DFT results

An O atom (bonded to 1 Ga and 3 Zn at 1.87 to 2.23 Å) in amorphous Ga-Zn-O with Ga:Zn = 1:1 (defect-free, quenched sample 3) was studied in LAK on r²SCAN geometries (remark: such values missed their lab check; a learned potential made the glass), where its ¹⁷O QCC (C_Q) equals -2.39 MHz.

Within LAK on r²SCAN geometries, an O atom (bonded to 3 Ga; 3.04 Å from the defect) at an O vacancy holding one H (charge +1; as H on metal; the missing O was bonded to 1 In and 3 Ga; nearest metals Ga at 1.9 Å, Ga at 2.1 Å, Ga at 2.5 Å, In at 2.5 Å and Ga at 3.2 Å) in amorphous In-Ga-Zn oxide (In:Ga:Zn = 1:4:1) (remark: such values missed their lab check; a learned potential made the glass) is found to have a ¹⁷O QCC (C_Q) of 5.80 MHz.

Within LAK on r²SCAN geometries, an O atom (bonded to 2 In and 1 Ga; 2.49 Å from the defect) at an O vacancy (charge +2; the missing O was bonded to 1 In, 2 Ga and 1 Zn; nearest metals Zn at 2.2 Å, Ga at 2.3 Å, Ga at 2.3 Å, In at 2.5 Å and Ga at 3.3 Å) in amorphous In-Ga-Zn-O (In:Ga:Zn = 2:3:1) (remark: such values missed their lab check; a learned potential made the glass; includes a lasting rearrangement of the glass) is found to have a ¹⁷O QCC (C_Q) of 4.33 MHz.

An O atom (bonded to 2 In and 2 Zn at 2.06 to 2.15 Å) in amorphous In-Zn-O with In:Zn = 2:1 (defect-free, quenched sample 4) was studied in LAK on r²SCAN geometries (remark: such values missed their lab check; a learned potential made the glass), where its ¹⁷O QCC (C_Q) equals -1.43 MHz.

An O atom (bonded to 2 In, 1 Ga and 1 Zn; 3.40 Å from the defect) at interstitial H (charge +1; as a hydroxyl; nearest metals Zn at 2.4 Å, Zn at 2.5 Å, Zn at 2.5 Å, In at 2.6 Å and In at 2.7 Å) in amorphous In-Ga-Zn oxide (In:Ga:Zn = 5:1:3) was studied in LAK on r²SCAN geometries (remark: such values missed their lab check; a learned potential made the glass; the structure isn't a minimum in HSE06; includes a lasting rearrangement of the glass), where its ¹⁷O QCC (C_Q) equals 2.60 MHz.

Within LAK on r²SCAN geometries, an O atom (bonded to 1 Ga and 2 Zn; 2.88 Å from the defect) at an O vacancy (charge 0; the missing O was bonded to 1 Ga and 3 Zn; nearest metals Zn at 1.4 Å, Ga at 1.7 Å, Zn at 2.5 Å, Zn at 2.7 Å and Zn at 2.8 Å) in amorphous Ga-Zn-O with Ga:Zn = 1:2 (remark: such values missed their lab check; a learned potential made the glass) is found to have a ¹⁷O QCC (C_Q) of 5.08 MHz.

Within LAK on r²SCAN geometries, an O atom (bonded to 2 In and 2 Ga; 3.61 Å from the defect) at an O vacancy (charge 0; the missing O was bonded to 2 In and 2 Ga; nearest metals In at 1.8 Å, Ga at 1.8 Å, In at 2.1 Å, Ga at 2.3 Å and Ga at 3.7 Å) in amorphous In-Ga-O with In:Ga = 2:1 (remark: such values missed their lab check; a learned potential made the glass; the sign means little, as η is near 1) is found to have a ¹⁷O QCC (C_Q) of 3.66 MHz.

Within r²SCAN with semicore states, an O atom (bonded to 4 In at 2.09 to 2.39 Å) (the lower in coupling of 2 such) in amorphous In-Zn-O with In:Zn = 5:1 (defect-free, quenched sample 3) (remark: such values missed their lab check; a learned potential made the glass) is found to have a ¹⁷O QCC (C_Q) of -2.09 MHz.

Within LAK on r²SCAN geometries, an O atom (bonded to 1 Ga and 2 Zn; to 1 Ga and 3 Zn without the defect; 2.65 Å from the defect) at an O vacancy with one H 3.8 Å away (charge -1; as H on metal; the missing O was bonded to 1 In, 1 Ga and 2 Zn; the metals nearest to the vacant site are Zn at 1.6 Å, In at 1.6 Å, Zn at 2.1 Å, Zn at 2.4 Å and Ga at 2.9 Å) in amorphous In-Ga-Zn-O (In:Ga:Zn = 1:1:4) (remark: such values missed their lab check; a learned potential made the glass; it may ionize in a larger cell; metals trap two of the electrons, and in HSE06 such forms are almost never as stable as charge +1) is found to have a ¹⁷O QCC (C_Q) of -2.71 MHz.

An O atom (bonded to 2 In and 2 Zn; 3.07 Å from the defect) at an O vacancy with one H 3.7 Å away (charge +1; as H on metal; the missing O was bonded to 3 In and 2 Zn; the metals nearest to the vacant site are Zn at 2.2 Å, In at 2.2 Å, In at 2.3 Å, In at 2.5 Å and Zn at 2.5 Å) in amorphous In-Ga-Zn-O (In:Ga:Zn = 2:1:3) was studied in HSE06 on r²SCAN geometries (remark: such values missed their lab check; a learned potential made the glass), where its ¹⁷O QCC (C_Q) equals -2.70 MHz.

An O atom (bonded to 4 In; 3.19 Å from the defect) at an O vacancy holding one H (charge -1; as H on metal; the missing O was bonded to 4 In; nearest metals In at 1.7 Å, In at 2.3 Å, In at 2.4 Å, In at 2.7 Å and In at 3.2 Å) in amorphous In-Ga-O with In:Ga = 3:1 was studied in HSE06 on r²SCAN geometries (remark: such values missed their lab check; a learned potential made the glass; it may ionize in a larger cell; metals trap two of the electrons, and in HSE06 such forms are almost never as stable as charge +1), where its ¹⁷O QCC (C_Q) equals 3.78 MHz.

An O atom (bonded to 2 Ga and 1 Zn; 3.43 Å from the defect) at an O vacancy with one H 2.3 Å away (charge -1; as H on metal; the missing O was bonded to 2 In and 2 Zn; the metals nearest to the vacant site are Zn at 1.6 Å, In at 1.8 Å, Zn at 1.9 Å, In at 2.3 Å and Ga at 3.4 Å) in a-InGaZnO₄ (cooling rate 270 K/ps) was studied in HSE06 on r²SCAN geometries (remark: such values missed their lab check; a learned potential made the glass; it may ionize in a larger cell; metals trap two of the electrons, and in HSE06 such forms are almost never as stable as charge +1), where its ¹⁷O QCC (C_Q) equals 5.90 MHz.

Within LAK on r²SCAN geometries, an O atom (bonded to 3 In, 1 Ga and 1 Zn at 1.97 to 2.60 Å) in amorphous In-Ga-Zn-O (In:Ga:Zn = 4:1:1) (defect-free, quenched sample 5) (remark: such values missed their lab check; a learned potential made the glass) is found to have a ¹⁷O QCC (C_Q) of 1.76 MHz.

An O atom (bonded to 2 Ga and 1 Zn at 1.84 to 1.92 Å) in amorphous Ga-Zn-O with Ga:Zn = 5:1 (defect-free, quenched sample 5) was studied in r²SCAN with semicore states (remark: such values missed their lab check; a learned potential made the glass), where its ¹⁷O QCC (C_Q) equals 4.78 MHz.

Within r²SCAN, an O atom (bonded to 1 In and 3 Zn; 3.37 Å from the defect) at interstitial H (charge -1; as H on metal; nearest metals Zn at 1.6 Å, Zn at 1.8 Å, Zn at 2.5 Å, In at 2.9 Å and Zn at 3.3 Å) in amorphous In-Zn-O with In:Zn = 1:2 (remark: such values missed their lab check; a learned potential made the glass; usually not the lowest form at this charge) is found to have a ¹⁷O QCC (C_Q) of -3.04 MHz and an asymmetry parameter of the nuclear quadrupole interaction of 0.68.

Within LAK on r²SCAN geometries, an O atom (bonded to 1 In, 1 Ga and 2 Zn; to 1 In, 1 Ga and 1 Zn without the defect; 2.77 Å from the defect) at an O vacancy with one H 2.1 Å away (charge -1; as H on metal; the missing O was bonded to 2 Ga and 1 Zn; the metals nearest to the vacant site are Ga at 1.4 Å, Ga at 1.4 Å, Zn at 2.1 Å, In at 3.1 Å and Zn at 3.1 Å) in amorphous In-Ga-Zn-O (In:Ga:Zn = 1:1:2) (remark: such values missed their lab check; a learned potential made the glass; metals trap two of the electrons, and in HSE06 such forms are almost never as stable as charge +1) is found to have a ¹⁷O QCC (C_Q) of 2.34 MHz.

Within HSE06 on r²SCAN geometries, an O atom (bonded to 1 In and 3 Zn; 3.37 Å from the defect) at an O vacancy holding one H (charge -1; as H on metal; the missing O was bonded to 1 Ga and 3 Zn; nearest metals Zn at 1.5 Å, Ga at 1.7 Å, Zn at 2.0 Å, Zn at 2.3 Å and Ga at 3.5 Å) in amorphous In-Ga-Zn oxide (In:Ga:Zn = 1:3:6) (remark: such values missed their lab check; a learned potential made the glass; metals trap two of the electrons, and in HSE06 such forms are almost never as stable as charge +1) is found to have a ¹⁷O QCC (C_Q) of 1.61 MHz.

An O atom (bonded to 2 In and 1 Ga at 1.86 to 2.11 Å) in amorphous In-Ga oxide (In:Ga = 1:1) (defect-free, quenched sample 6) was studied in r²SCAN with semicore states (remark: such values missed their lab check; a learned potential made the glass), where its ¹⁷O QCC (C_Q) equals 4.50 MHz.

Within HSE06 on r²SCAN geometries, an O atom (bonded to 4 In; 3.23 Å from the defect) at interstitial H (charge -1; as H on metal; nearest metals In at 1.7 Å, Ga at 2.4 Å, Ga at 2.9 Å, In at 2.9 Å and In at 3.2 Å) in amorphous In-Ga-Zn-O (In:Ga:Zn = 3:1:1) (remark: such values missed their lab check; a learned potential made the glass; usually not the lowest form at this charge; the sign means little, as η is near 1) is found to have a ¹⁷O QCC (C_Q) of 1.84 MHz.

An O atom (bonded to 4 In; to 3 In and 1 Zn without the defect; 3.39 Å from the defect) at an O vacancy with one H 2.5 Å away (charge -1; as H on metal; the missing O was bonded to 2 In and 2 Zn; the metals nearest to the vacant site are In at 1.6 Å, In at 1.9 Å, In at 2.5 Å, Zn at 2.5 Å and Zn at 2.8 Å) in amorphous In-Ga-Zn-O (In:Ga:Zn = 5:1:6) was studied in HSE06 on r²SCAN geometries (remark: such values missed their lab check; a learned potential made the glass; it may ionize in a larger cell; metals trap two of the electrons, and in HSE06 such forms are almost never as stable as charge +1; includes a lasting rearrangement of the glass), where its ¹⁷O QCC (C_Q) equals -2.64 MHz.

Within LAK on r²SCAN geometries, an O atom (bonded to 3 In and 1 Ga; 2.63 Å from the defect) at an O vacancy holding one H (charge +1; as H on metal; the missing O was bonded to 3 In and 1 Zn; nearest metals In at 2.0 Å, Zn at 2.0 Å, In at 2.3 Å, In at 2.4 Å and Ga at 3.2 Å) in amorphous In-Ga-Zn-O (In:Ga:Zn = 2:1:1) (remark: such values missed their lab check; a learned potential made the glass) is found to have a ¹⁷O QCC (C_Q) of -2.41 MHz.

An O atom (bonded to 2 Ga and 1 Zn; 3.51 Å from the defect) at interstitial H (charge -1; as a hydroxyl; nearest metals Ga at 2.5 Å, Ga at 2.5 Å, Ga at 2.6 Å, Ga at 3.0 Å and Ga at 3.1 Å) in amorphous Ga-Zn-O with Ga:Zn = 2:1 was studied in HSE06 on r²SCAN geometries (remark: such values missed their lab check; a learned potential made the glass; metals trap two of the electrons; includes a lasting rearrangement of the glass), where its ¹⁷O QCC (C_Q) equals 6.06 MHz.

An O atom (bonded to 4 In at 2.11 to 2.24 Å) in amorphous In2O3 (defect-free, quenched sample 5) was studied in LAK on r²SCAN geometries (remark: such values missed their lab check; a learned potential made the glass), where its ¹⁷O QCC (C_Q) equals -1.97 MHz.

Within LAK on r²SCAN geometries, an O atom (bonded to 1 In, 1 Ga and 1 Zn; 3.28 Å from the defect) at an O vacancy (charge 0; the missing O was bonded to 2 In, 1 Ga and 1 Zn; nearest metals Zn at 1.5 Å, Ga at 1.6 Å, In at 2.7 Å, In at 2.7 Å and Zn at 3.2 Å) in amorphous In-Ga-Zn-O (In:Ga:Zn = 2:1:2) (remark: such values missed their lab check; a learned potential made the glass; the sign means little, as η is near 1) is found to have a ¹⁷O QCC (C_Q) of -4.03 MHz.